α-cristobalite SiO2(101) with 4.9 single silanols per nm², etch step (*O)2(*S)SiF + HCl(g) → (*O)(*S)SiClF + *OH (HCl breaking the Si-O back bond; S in place of one of the site's O neighbours), 1.63 nm² cell by transition-state theory on r2SCAN+rVV10 (remark: this method missed its lab check on barriers) -> log10 of the gas-surface reaction rate per open site in s⁻¹ at 1 Torr and 25 °C, gas phase as the initial state -18.6, log10 of the gas-surface reaction rate per open site in s⁻¹ at 1 Torr and 250 °C, gas phase as the initial state -9.6, log10 of the gas-surface reaction rate per open site in s⁻¹ at 1 Torr and 600 °C, gas phase as the initial state -4.7, log10 of the surface reaction rate constant in s⁻¹ at 25 °C, from the adsorbed state -13.8, log10 of the surface reaction rate constant in s⁻¹ at 250 °C, from the adsorbed state -2.7, log10 of the surface reaction rate constant in s⁻¹ at 600 °C, from the adsorbed state 3.2
the gas-phase insertion MoCl4 + SiH2 → Mo(SiH2Cl)Cl3 by ωB97X-D3(BJ) -> entropy of reaction at 298 K and 1 bar -141.2 J/(mol K), ZPE contribution to the enthalpy of reaction 16.7 kJ mol⁻¹